{"formula": "Ti6N5", "sg": "C2/m", "xc": "r2SCAN, with independent particles", "film's extinction coefficient k at 193 nm": 1.77, "film's refractive index n at 193 nm": 2.12, "thickness for an optical density of 3 at 193 nm [nm]": 59}
{"formula": "La2Sc2Si2O", "sg": "I4/mmm", "xc": "r2SCAN, with independent particles", "film's extinction coefficient k at 193 nm": 2.16, "film's refractive index n at 193 nm": 1.65, "thickness for an optical density of 3 at 193 nm [nm]": 50}